DFT results

A neutral Cu interstitial defect in Sc2Ba2O5 (Ima2) (36-atom simulation cell) was studied in HSE06 hybrid DFT, where its calculated largest spacing between adjacent energy levels near the Fermi level equals 1.961 eV, its calculated E_gap (HOMO-LUMO) equals 1.413 eV, its net spin magnetisation per cell equals 1 μ_B and its maximum site-projected spin moment equals 0.074 μ_B.

Mo replacing Te in α-TeO2 (Mo doping level: 12.5%) was studied in DSH, where its calculated largest spacing between adjacent energy levels near the Fermi level equals 2.921 eV, its calculated E_gap (HOMO-LUMO) equals 2.921 eV and its net spin magnetisation per cell equals 2 μ_B. Experimentally, undoped TeO2 (P41212) has an optical gap of 3.5 eV.

Within r2SCAN+rVV10, AlVO4 (F-43m) is found to have a calculated largest spacing between adjacent energy levels near the Fermi level of 3.749 eV and a calculated E_gap (HOMO-LUMO) of 3.749 eV.

Within DFT-LDA, a neutral Al antisite on the In site (site 2 of 2) in Al2InAs3 (P1) (24-atom simulation cell) is found to have a calculated largest spacing between adjacent energy levels near the Fermi level of 0.987 eV and a calculated E_gap (HOMO-LUMO) of 0.987 eV.